Simulation summary

Task: estimate the rev-vdW-DF2//r2SCAN+rVV10 result for the reaction [CHO2]* + HfCl4 → Cl* + [CHO2]HfCl3 at a full inhibitor layer of HCOOH (bound by HCOOH + OH* → CHO2* + H2O; 4.1 per nm²) on amorphous SiO2 surface with an OH density of 4.1 nm⁻² (1.45 nm² periodic slab model) (remark: not checked against measurements; from a constrained structure, not a true saddle; one patch of a glass that a learned potential made; the slab has a lower form).
Answer: transition-state level, with the zero of energy at the separated reactants 0.29 eV and activation barrier relative to the adsorbed state 1.30 eV

Q: What does optB88-vdW//r2SCAN+rVV10 give for the reaction O-H* + HfCl4 → O-HfCl3* + HCl at a full inhibitor layer of bis(dimethylamino)dimethylsilane (bound by SiMe2(NMe2)2 + H* → SiC4H12N* + C2H7N; 2.0 per nm²), less one molecule per cell, on β-Si3N4(0001) with 6.0 OH and 6.0 NH per nm² (1.50 nm² cell) (remark: not checked against measurements; from a constrained structure, not a true saddle; the slab has a lower form)?
A: The transition-state level, with the zero of energy at the separated reactants is -0.35 eV, the activation barrier relative to the adsorbed state is 1.40 eV and the inhibitor-induced shift in transition-state energy (inhibited minus uninhibited surface, each at its best site) is -0.42 eV.

Q: What does optB88-vdW//r2SCAN+rVV10 give for the reaction Ru(EtCp)2 → Ru(EtCp)* + EtCp* (Ru(EtCp)2 = bis(ethylcyclopentadienyl)ruthenium) on (2×2)-O/Ru(0001) with 1/4 ML of O at hcp sites (1.01 nm² periodic slab model) (remark: r2SCAN+rVV10 missed its lab check on barriers; a structure isn't fully relaxed; the saddle may be that of another motion)?
A: The transition-state level, with the zero of energy at the separated reactants is 0.41 eV.